reaction Ti(N(CH3)2)(NH2)(Cp)* → Ti(HN(CH3)2)Cp(NH)* on N/Ti-terminated TiN(100) / RPBE//rev-vdW-DF2 (remark: further bonds break past the saddle) / activation barrier from the adsorbed reactant: 1.68 eV